Computed values

| compound | space group | functional | result | observed |
|---|---|---|---|---|
| Ti/MgS(1 ML)/GaAs(110) | - | PBEsol | log10 of the density of mid-gap states 13.62 per eV and cm²; work of separation 1.27 J/m²; pinning slope S 0.38 | - |
| BaPbO3 | Pnma | r2SCAN | density 8.25 g/cm³; energy above competing phases -30 meV/atom; cohesive energy 4.59 eV/atom | BaPbO3 (perovskite type): density = 8.352 g/cm³ (X-ray cell volume) |
| W2CO2(11-23) slab | P-6m2 | r2SCAN | surface energy 3.08 J/m² | - |
| crystal of GaSb with silicon doping of 10^19.35 per cm³, thermally annealed at 450 °C following 625 °C growth at anion share 0.5 under hydrogen at 10^−2 bar | - | VASP (PBEsol) | log10 of the holes per cm³ 19.56; acceptor level 0.0101 eV; log10 of the compensating charge per cm³ 15.18; supersaturation -0.303 eV | - |